Computed values

When triclinic CdHg4SeTe4 (space group P1, #1) is calculated with Stillinger-Weber (force field), the VRH shear modulus G is 16.33 GPa, the modulus of elasticity (Hill average) is 43.61 GPa, the highest zone-center phonon frequency of the computed cell is 218.5 cm-1, the enthalpy of mixing ΔH_mix from the I-4 end members Cd5SeTe4 and Hg5SeTe4 is -1.660 meV/atom, the isotropic Poisson ratio (VRH) is 0.335 and the polycrystalline longitudinal elastic wave velocity vl is 2.930 km s⁻¹.

When cubic CmCd3O4 (space group Pm-3m, #221) is calculated with PBEsol, the VRH shear modulus G is 45.88 GPa, the modulus of elasticity (Hill average) is 123.8 GPa, the highest zone-center phonon frequency of the computed cell is 275.5 cm-1, the maximum site-projected spin moment is 6.320 μ_B, the mixing energy relative to CmO and CdO in the Fm-3m structure is -61.10 meV/atom and the isotropic Poisson ratio (VRH) is 0.349.

We ran PBEsol on tetragonal cesium pentafluoroaluminate (space group P4/mmm, #123) and found that its VRH shear modulus G is 15.59 GPa, its modulus of elasticity (Hill average) is 39.34 GPa, its C11 is 48.40 GPa, its C12 is 5.80 GPa, its C13 is 18.26 GPa and its C33 is 80.12 GPa.

We ran PET-OMat-S (machine-learned potential) on cubic Co16HfRu4Zr3 (space group P-43m, #215) and found that its VRH shear modulus G is 68.56 GPa, its modulus of elasticity (Hill average) is 183.3 GPa, its highest zone-center phonon frequency of the computed cell is 344.7 cm-1, its enthalpy of mixing ΔH_mix from the F-43m end members ZrRuCo4 and HfRuCo4 is -0.156 meV/atom, its isotropic Poisson ratio (VRH) is 0.337 and its polycrystalline longitudinal elastic wave velocity vl is 5.385 km s⁻¹.

When orthorhombic As3Mg2Nb (space group Cmc2_1, #36) is calculated with PET-MAD-S 1.6+D3(BJ) (machine-learned potential), the VRH shear modulus G is 17.15 GPa, the modulus of elasticity (Hill average) is 47.15 GPa, the highest zone-center phonon frequency of the computed cell is 281.1 cm-1, the isotropic Poisson ratio (VRH) is 0.375, the polycrystalline longitudinal elastic wave velocity vl is 4.455 km s⁻¹ and the polycrystalline transverse sound velocity is 1.994 km s⁻¹.

We ran SevenNet-0 (machine-learned potential) on hexagonal C2CrMo (space group P6_3/mmc, #194) and found that its VRH shear modulus G is 90.95 GPa, its modulus of elasticity (Hill average) is 244.8 GPa, its C11 is 317.1 GPa, its C12 is 200.6 GPa, its C13 is 208.5 GPa and its C33 is 609.1 GPa.

We ran PET-MAD-S 1.6 (machine-learned potential) on tetragonal AsCuPd6 (space group I4/mmm, #139) and found that its VRH shear modulus G is 44.42 GPa, its modulus of elasticity (Hill average) is 122.0 GPa, its C11 is 216.7 GPa, its C12 is 108.7 GPa, its C13 is 151.4 GPa and its C33 is 191.7 GPa.

We ran MACE-MPA-0 (machine-learned potential) on triclinic As4Ca3Hg4Mg (space group P1, #1) and found that its VRH shear modulus G is 11.73 GPa, its modulus of elasticity (Hill average) is 31.92 GPa, its highest zone-center phonon frequency of the computed cell is 194.2 cm-1, its isotropic Poisson ratio (VRH) is 0.360, its polycrystalline longitudinal elastic wave velocity vl is 2.839 km s⁻¹ and its polycrystalline transverse sound velocity is 1.327 km s⁻¹.

We ran PBEsol on CsRbBrI (space group P4/mmm) and found that its VRH shear modulus G is 5.32 GPa, its modulus of elasticity (Hill average) is 13.80 GPa, its C11 is 17.52 GPa and its C12 is 12.34 GPa.

When monoclinic AsHRb2Zn (space group P2_1/m, #11) is calculated with PET-OMat-S (machine-learned potential), the VRH shear modulus G is 9.84 GPa, the modulus of elasticity (Hill average) is 24.80 GPa, the isotropic Poisson ratio (VRH) is 0.261, the polycrystalline longitudinal elastic wave velocity vl is 2.947 km s⁻¹, the polycrystalline transverse sound velocity is 1.677 km s⁻¹ and the elastic-constant Debye temperature TD is 179.3 K.

We ran PET-OMat-S (machine-learned potential) on orthorhombic Ag6Au3NiRh2 (space group Cmmm, #65) and found that its VRH shear modulus G is 32.23 GPa, its modulus of elasticity (Hill average) is 88.73 GPa, its highest zone-center phonon frequency of the computed cell is 189.2 cm-1, its enthalpy of mixing ΔH_mix from the P4/mmm end members Ag2NiAu and Ag2RhAu is 3.533 meV/atom, its isotropic Poisson ratio (VRH) is 0.376 and its polycrystalline longitudinal elastic wave velocity vl is 3.603 km s⁻¹.

We ran PBEsol on Cs2NiBrCl5 (space group I4mm) and found that its VRH shear modulus G is 6.39 GPa, its modulus of elasticity (Hill average) is 16.25 GPa, its C11 is 22.60 GPa and its C12 is 6.07 GPa.

When CaMg2P2O8 (space group P-3) is calculated with MACE-MPA-0 (machine-learned potential), the VRH shear modulus G is 31.05 GPa, the modulus of elasticity (Hill average) is 82.32 GPa, the C11 is 128.6 GPa, the C12 is 54.08 GPa, the C13 is 55.45 GPa and the C33 is 121.5 GPa.

We ran MACE-MPA-0+D3(BJ) (machine-learned potential) on LaSeS (space group Cm) and found that its VRH shear modulus G is 21.80 GPa, its modulus of elasticity (Hill average) is 57.45 GPa, its highest zone-center phonon frequency of the computed cell is 350.7 cm-1, its enthalpy of mixing ΔH_mix from the Immm end members LaSe2 and LaS2 is 27.16 meV/atom, its isotropic Poisson ratio (VRH) is 0.318 and its polycrystalline longitudinal elastic wave velocity vl is 3.974 km s⁻¹.

We ran PET-MAD-S 1.6 (machine-learned potential) on MgTl2ZnF6 (space group P4/mmm) and found that its VRH shear modulus G is 36.94 GPa, its modulus of elasticity (Hill average) is 95.85 GPa, its C11 is 130.0 GPa, its C12 is 51.40 GPa, its C13 is 55.34 GPa and its C33 is 125.5 GPa.

When NiPd3Au3Al (space group C2/c) is calculated with EAM (force field) (remark: doubtful: it relaxed to a cell whose proportions differ from the given one's by over 8%), the VRH shear modulus G is 39.84 GPa, the modulus of elasticity (Hill average) is 110.2 GPa, the highest zone-center phonon frequency of the computed cell is 276.5 cm-1, the enthalpy of mixing ΔH_mix from the I4/mmm end members Pd4Au3Al and Ni4Au3Al is 6.925 meV/atom, the isotropic Poisson ratio (VRH) is 0.383 and the polycrystalline longitudinal elastic wave velocity vl is 3.964 km s⁻¹.

As measured, PbSe (Fm-3m) has a shear modulus of 25.4 GPa, a Young's modulus of 65.2 GPa (300 K, from measured sound speeds, ultrasonic pulse-echo) and a Poisson's ratio of 0.29 (300 K, from measured sound speeds, ultrasonic pulse-echo). We ran rVV10 on monoclinic lead selenide (space group C2/m, #12) and found that its VRH shear modulus G is 13.31 GPa, its modulus of elasticity (Hill average) is 34.15 GPa and its isotropic Poisson ratio (VRH) is 0.283.

We ran SevenNet-0 (machine-learned potential) on rhombohedral Pd3Pu2Zn (space group R-3m, #166) (remark: doubtful: it relaxed to a cell whose proportions differ from the given one's by over 8%) and found that its VRH shear modulus G is 12.61 GPa, its modulus of elasticity (Hill average) is 36.28 GPa, its highest zone-center phonon frequency of the computed cell is 192.4 cm-1, its enthalpy of mixing ΔH_mix from the Fd-3m end members PuZn2 and PuPd2 is -85.47 meV/atom and its isotropic Poisson ratio (VRH) is 0.438.

We ran PET-OMat-S (machine-learned potential) on cubic Al4FeMn8V3 (space group Pm-3m, #221) and found that its VRH shear modulus G is 96.84 GPa, its modulus of elasticity (Hill average) is 237.4 GPa, its highest zone-center phonon frequency of the computed cell is 387.1 cm-1, its enthalpy of mixing ΔH_mix from the Fm-3m end members Mn2FeAl and Mn2VAl is 0.117 meV/atom, its isotropic Poisson ratio (VRH) is 0.226 and its polycrystalline longitudinal elastic wave velocity vl is 6.529 km s⁻¹.

We ran SevenNet-l3i5 (machine-learned potential) on cubic PdRhYZn (space group F-43m, #216) and found that its VRH shear modulus G is 6.40 GPa, its modulus of elasticity (Hill average) is 18.85 GPa, its C11 is 120.2 GPa, its C12 is 107.1 GPa, its C44 is 6.33 GPa and its isotropic Poisson ratio (VRH) is 0.472.

We ran SevenNet-l3i5 (machine-learned potential) on Sc6O3N2 (space group C2/m) and found that its VRH shear modulus G is 79.05 GPa, its modulus of elasticity (Hill average) is 204.4 GPa, its highest zone-center phonon frequency of the computed cell is 482.2 cm-1, its enthalpy of mixing ΔH_mix from the C2/m end members Sc6N5 and Sc6O5 is -61.66 meV/atom, its isotropic Poisson ratio (VRH) is 0.293 and its polycrystalline longitudinal elastic wave velocity vl is 8.038 km s⁻¹.

We ran PET-OMat-S (machine-learned potential) on orthorhombic BeHg3S4 (space group Amm2, #38) and found that its VRH shear modulus G is 18.59 GPa, its modulus of elasticity (Hill average) is 50.03 GPa, its highest zone-center phonon frequency of the computed cell is 476.0 cm-1, its isotropic Poisson ratio (VRH) is 0.346, its polycrystalline longitudinal elastic wave velocity vl is 3.464 km s⁻¹ and its polycrystalline transverse sound velocity is 1.682 km s⁻¹.

We ran SevenNet-0 (machine-learned potential) on tetragonal CuIn (space group P4/mmm, #123) (remark: doubtful: it relaxed to a cell whose proportions differ from the given one's by over 8%) and found that its VRH shear modulus G is 3.73 GPa, its modulus of elasticity (Hill average) is 11.03 GPa, its C11 is 80.48 GPa, its C12 is 78.83 GPa, its C13 is 77.63 GPa and its C33 is 88.43 GPa.

We ran PET-OMat-S (machine-learned potential) on orthorhombic Ba2S3SeTi (space group Immm, #71) and found that its VRH shear modulus G is 25.92 GPa, its modulus of elasticity (Hill average) is 66.85 GPa, its isotropic Poisson ratio (VRH) is 0.290, its polycrystalline longitudinal elastic wave velocity vl is 4.477 km s⁻¹, its polycrystalline transverse sound velocity is 2.436 km s⁻¹ and its elastic-constant Debye temperature TD is 269.6 K.

When Hg3ZnSe4 (space group I-42m) is calculated with Stillinger-Weber (force field), the VRH shear modulus G is 20.86 GPa, the modulus of elasticity (Hill average) is 55.56 GPa, the C11 is 76.47 GPa, the C12 is 44.19 GPa, the C13 is 44.54 GPa and the C33 is 76.45 GPa.

We ran MACE-MPA-0 (machine-learned potential) on triclinic AgAu3Hg2O8 (space group P-1, #2) and found that its VRH shear modulus G is 29.27 GPa, its modulus of elasticity (Hill average) is 78.54 GPa, its highest zone-center phonon frequency of the computed cell is 571.7 cm-1, its enthalpy of mixing ΔH_mix from the I41/a end members Ag2HgO4 and Au2HgO4 is -5.555 meV/atom, its isotropic Poisson ratio (VRH) is 0.342 and its polycrystalline longitudinal elastic wave velocity vl is 3.410 km s⁻¹.

When monoclinic AlBa2 (space group C2/m, #12) is calculated with PET-MAD-S 1.6 (machine-learned potential), the VRH shear modulus G is 9.73 GPa, the modulus of elasticity (Hill average) is 24.10 GPa, the isotropic Poisson ratio (VRH) is 0.238, the polycrystalline longitudinal elastic wave velocity vl is 2.865 km s⁻¹, the polycrystalline transverse sound velocity is 1.681 km s⁻¹ and the elastic-constant Debye temperature TD is 152.2 K.

We ran PET-OMat-S (machine-learned potential) on monoclinic Ag4In5 (space group C2/m, #12) and found that its VRH shear modulus G is 7.92 GPa, its modulus of elasticity (Hill average) is 22.50 GPa, its isotropic Poisson ratio (VRH) is 0.420, its polycrystalline longitudinal elastic wave velocity vl is 2.682 km s⁻¹, its polycrystalline transverse sound velocity is 0.995 km s⁻¹ and its elastic-constant Debye temperature TD is 117.9 K.

When triclinic F2H4K3Sc (space group P-1, #2) is calculated with PET-MAD-S 1.6 (machine-learned potential), the VRH shear modulus G is 11.72 GPa, the modulus of elasticity (Hill average) is 29.93 GPa, the highest zone-center phonon frequency of the computed cell is 1358 cm-1, the isotropic Poisson ratio (VRH) is 0.278, the polycrystalline longitudinal elastic wave velocity vl is 4.442 km s⁻¹ and the polycrystalline transverse sound velocity is 2.465 km s⁻¹.

We ran MACE-MPA-0 (machine-learned potential) on Mg3Y3Au2Ag (space group P-62m) and found that its VRH shear modulus G is 23.42 GPa, its modulus of elasticity (Hill average) is 62.55 GPa, its C11 is 93.65 GPa, its C12 is 41.03 GPa, its C13 is 57.35 GPa and its C33 is 71.46 GPa.

When orthorhombic AuRhSb2Ta12 (space group Pmm2, #25) is calculated with SevenNet-l3i5 (machine-learned potential), the VRH shear modulus G is 47.50 GPa, the modulus of elasticity (Hill average) is 131.9 GPa, the highest zone-center phonon frequency of the computed cell is 196.9 cm-1, the enthalpy of mixing ΔH_mix from the P-4m2 end members Ta6RhSb and Ta6AuSb is -1.201 meV/atom, the isotropic Poisson ratio (VRH) is 0.388 and the polycrystalline longitudinal elastic wave velocity vl is 4.100 km s⁻¹.

When orthorhombic Al2CoPt6 (space group Fmmm, #69) is calculated with EAM (force field), the VRH shear modulus G is 66.31 GPa, the modulus of elasticity (Hill average) is 181.9 GPa, the highest zone-center phonon frequency of the computed cell is 298.1 cm-1, the isotropic Poisson ratio (VRH) is 0.372, the polycrystalline longitudinal elastic wave velocity vl is 4.474 km s⁻¹ and the polycrystalline transverse sound velocity is 2.023 km s⁻¹.